Simulation summary

* SiHCl insertion into H<sub>3</sub>Si-Cl: MP2 (Psi4) binding energy of the pre-reaction complex 23.59 kJ/mol, energy of the insertion transition state relative to the free reactants 8.63 kJ/mol, Δ<sub>r</sub>E -198.04 kJ/mol
* the insertion of GaCl into H3Si-AsH2: r2SCAN (Psi4) binding energy of the pre-reaction complex 13.15 kJ/mol, Δ<sub>r</sub>E -44.25 kJ/mol
* AlF insertion into ClH<sub>2</sub>Si-F: OrbMol (a learned potential, on PBE0 structures) binding energy of the pre-reaction complex 18.43 kJ/mol, energy of the insertion transition state relative to the free reactants 87.66 kJ/mol, Δ<sub>r</sub>E -76.47 kJ/mol
* the insertion of Ge(OH)2 into H3Sn-NH2: OrbMol (a learned potential, on PBE0 structures) binding energy of the pre-reaction complex 80.50 kJ/mol, energy of the insertion transition state relative to the free reactants 13.07 kJ/mol, Δ<sub>r</sub>E -91.30 kJ/mol
* the insertion of SiCl2 into H3Ge-SH: CCSD(T) at the basis limit binding energy of the pre-reaction complex 39.74 kJ/mol, energy of the insertion transition state relative to the free reactants 33.10 kJ/mol, Δ<sub>r</sub>E -179.23 kJ/mol
* SiCl<sub>2</sub> insertion step at the H<sub>3</sub>Si–OH bond: OrbMol (a learned potential, on PBE0 structures) binding energy of the pre-reaction complex 48.20 kJ/mol, energy of the insertion transition state relative to the free reactants 21.85 kJ/mol, Δ<sub>r</sub>E -153.59 kJ/mol
* GaH insertion into H<sub>3</sub>Ge-Cl: OrbMol (a learned potential, on PBE0 structures) binding energy of the pre-reaction complex 7.69 kJ/mol, energy of the insertion transition state relative to the free reactants 36.51 kJ/mol, Δ<sub>r</sub>E -141.95 kJ/mol
* the insertion of SiF2 into H3Si-PH2: OrbMol (a learned potential, on PBE0 structures) binding energy of the pre-reaction complex 14.69 kJ/mol, energy of the insertion transition state relative to the free reactants 114.17 kJ/mol, Δ<sub>r</sub>E -112.53 kJ/mol